DFT results

Crystal	Space group	System	Method	Surface energy σ [J/m2]
hexagonal Ca3Mg6Sn2Si3	P63/m	(11-20) surface	DFT (r2SCAN)	0.8
orthorhombic ScHf2TiN4	Cmmm	(010) surface	DFT-PBEsol	1.6
tetragonal LiAl2PS2	I-4m2	(001) surface	DFT (r2SCAN)	0.6
cubic NbO	Pm-3m	(310) surface	DFT (r2SCAN)	2.0